Computed values

ωB97M-V//ωB97X-D3(BJ) predicts that the gas-phase dissociative ionization e⁻ + MoCp → Mo⁺ + Cp + 2 e⁻ (remark: not checked against measurements) has a thermochemical threshold E_th(0 K) of 9.29 eV.
PBE0-D3(BJ)//ωB97X-D3(BJ) predicts that the EI fragmentation pathway GaI + e⁻ → Ga⁺ + I + 2e⁻ (gas phase) (remark: not checked against measurements) has a thermochemical threshold E_th(0 K) of 9.53 eV.
B2GP-PLYP-D3(BJ)//ωB97X-D3(BJ) gives the gas-phase dissociative electron attachment e⁻ + SnCl3Br → SnCl2Br⁻ + Cl (remark: not checked against measurements) a thermochemical threshold E_th(0 K) of -0.64 eV.
ωB97M-V//ωB97X-D3(BJ) gives the gas-phase dissociative ionization e⁻ + AlMe3(AsH3) → AlMe3⁺ + AsH3 + 2 e⁻ (remark: not checked against measurements) a thermochemical threshold E_th(0 K) of 9.19 eV.
PBE0-D3(BJ)//ωB97X-D3(BJ) predicts that the gas-phase dissociative ionization e⁻ + HfCl4(OMe2) → HfCl3(OMe2)⁺ + Cl + 2 e⁻ (remark: not checked against measurements) has a thermochemical threshold E_th(0 K) of 10.63 eV.
PBE0-D3(BJ)//ωB97X-D3(BJ) gives the gas-phase dissociative electron attachment e⁻ + AcOEt → CH3CH2OCO + CH3⁻ (parent molecule: ethyl acetate) (remark: not checked against measurements) a thermochemical threshold E_th(0 K) of 3.99 eV.
ωB97M-V//ωB97X-D3(BJ) predicts that the gas-phase dissociative electron attachment e⁻ + ZnCl(OAc) → ZnCl + OAc⁻ (remark: not checked against measurements) has a thermochemical threshold E_th(0 K) of 1.20 eV.
ωB97M-V//ωB97X-D3(BJ) predicts that dissociative electron attachment to gas-phase FeI(CO)4 yielding I⁻ and Fe(CO)4 (remark: not checked against measurements; a ground state's spin is unsure) has a thermochemical threshold E_th(0 K) of -0.75 eV.